Simulation summary

When benzaldehyde adsorbed on α-cristobalite SiO2(101) with 4.9 single silanols per nm² (not dissociated, surface concentration 0.61E14 cm-2) is calculated with ωB97M-V//r2SCAN+rVV10 (remark: the same calculation in r2SCAN+rVV10 missed its lab check), the adsorption energy (negative if bound) is -0.87 eV.

We ran HSE06-D3//r2SCAN+rVV10 on SiH2I2(ads) on surface-fluorinated α-phase Al2O3(0001) with 15.3 bridging F per 100 Å² (not dissociated, surface concentration 0.73E14 cm-2) (remark: not checked against measurements) and found that its adsorption energy (negative if bound) is -0.54 eV.

We ran HSE06-D3//r2SCAN+rVV10 on Zr(NEtMe)4 adsorbed on Si(100)-(2×1), with one Cl on each dimer atom (coverage 0.42 per nm², intact) (remark: not checked against measurements; the gap nearly closes, so it's sensitive to the cell and method) and found that its adsorption energy (negative if bound) is -0.71 eV.

When MoO2Cl2 on the chlorinated (-111) surface of monoclinic HfO2, carrying 2.3 terminal and 6.9 bridging Cl per nm² (not dissociated, surface concentration 0.76E14 cm-2) is calculated with RPBE-D3//r2SCAN+rVV10 (remark: not checked against measurements), the adsorption energy (negative if bound) is -0.46 eV.